{"formula": "Pd₁₂ZrY₃", "sg": "No. 123", "xc": "DFT-r2SCAN", "theoretical density [g/cm3]": 10.07, "energy above the convex hull of competing phases [meV per atom]": 1, "cohesive energy per atom [eV/atom]": 5.09, "DOS at the Fermi level [per eV per atom]": 0.25}
{"formula": "Y₂MnO₈As", "sg": "No. 119", "xc": "DFT-HSE06", "theoretical minimum vertical gap between the valence and conduction bands [eV]": 3.33}